Calculated properties

near-interface Si_C defect in SiO$_2$/4H-SiC(1$\bar{1}$00), in 4H-SiC, 5.6 Å from interface 1, site coordinated by 4 Si by DFT (r2SCAN) (remark: one site in one model; one charge is only metastable; the same calculation in HSE06 missed its lab check) => transition level above valence band of 4H-SiC (+2/+1) -0.14 eV